Computed values

Crystal  Space group  Case  Functional  Remark  Result  measured
Sc2CSb  P6_3/mmc  -  r²SCAN  -  D_calc 5.16 g cm⁻³; formation energy with respect to competing phases 4 meV/atom; cohesive energy (E_coh) 5.42 eV per atom; density of states at the Fermi energy 0.27 per eV per atom  -
WTeSe  P-3m1  temperature: 900, carriers: electrons, doping: 19  AMSET, without screening, in r2SCAN with spin-orbit coupling  -  electron mobility at 900 K (AMSET) 62 cm2/V·s; n-type Seebeck coefficient S (10¹⁹ cm⁻³, 900 K, AMSET) -554 uV/K  -
Ni4FeS4  I-42m  -  r²SCAN  -  E_f -0.4 eV per atom  -
zircon-type TmVO4  -  -  r2SCAN+U  -  Debye-averaged speed of sound 3.38 km s⁻¹; max. P-wave velocity V_P over all directions 7.42 km s⁻¹; lowest elastic wave velocity along any direction 1.92 km s⁻¹; polycrystalline specific acoustic impedance ρv_L 37.7 MRayl; κ_min (Cahill, 300 K) 1.07 W/(m K)  -
(110) tetragonal Mo5Si3 surface  -  -  r²SCAN  -  γ_surf 2.5 J m-2  -
Zn2GeTe4  I-4  temperature: 300  r²SCAN  -  maximum directional lattice thermal conductivity at room temperature from the Boltzmann transport equation with r2SCAN 5.30 W/(m K); direction-averaged phonon thermal conductivity of the isotopically pure crystal at room temperature from the Boltzmann transport equation with r2SCAN 4.92 W/(m K); fractional four-phonon contribution to the inverse lifetime of heat-carrying phonons at room temperature from Boltzmann transport theory at the r2SCAN level 8.2 %; κ-weighted median phonon MFP (r2SCAN, BTE, 300 K) 70.9 nm; lattice thermal conductivity along the a axis at room temperature from the Boltzmann transport equation with r2SCAN 5.30 W/(m K); lattice contribution to the thermal conductivity along b at room temperature (Boltzmann transport, r2SCAN meta-GGA) 5.30 W/(m K)  -
Ba2TeO5  Pnma  element: Te  r2SCAN+rVV10, harmonic  -  RMS displacement of Te along one axis at 298 K (r2SCAN+rVV10) 0.061 Å  -
MgNiGe2O6  C2/c  -  HSE06  -  thermal-conductivity-weighted median phonon mean free path at room temperature from HSE06 BTE calculations 82.5 nm; proportion of heat-carrying phonon scattering due to 4-phonon interactions at room temperature (Peierls-Boltzmann equation, HSE06 hybrid functional) 3.4 %  -
KLiTe  P4/nmm  -  DD-RSH-CAM with spin-orbit coupling  -  theoretical bandgap energy 3.9 eV  -
fluorite-type SrCl2  Fm-3m  -  rev-vdW-DF2  -  theoretical bandgap energy 5.1 eV  band gap = 7.5 eV
Cs2HgAsI6  Fm-3m  -  r2SCAN+rVV10  -  a-axis plasma frequency 2.72 eV; b-axis plasma frequency 2.72 eV; ħω_p,c 2.72 eV; maximum plasma frequency over all directions 2.72 eV  -
Gd2MoO6  C2/c  -  Boltzmann equation in the hybrid HSE06  without scattering by spins  HSE06 anisotropy ratio (max/min) of the lattice thermal conductivity at room temperature 1.34; lowest principal lattice thermal conductivity κ_lat at room temperature with the HSE06 hybrid functional 2.00 W/(m K); average lattice thermal conductivity at room temperature from the Boltzmann transport equation (HSE06) 2.26 W/(m K)  -
Ta4CoC2  Cmcm  -  a calculation of the electrons' pair interaction (RPA screening on LDA's bands)  -  Fermi-surface-averaged screened Coulomb interaction μ 0.34  -
(110) Ta3Nb2 surface  I4/mmm  -  r²SCAN  -  γ_surf 2.4 J m-2  -
defect chalcopyrite HgIn2Te4  I-4  -  r²SCAN  -  G 14 GPa; modulus of elasticity 36 GPa  -
Fe3S  I-4  -  r²SCAN  -  net magnetization 2.1 μB per atom  -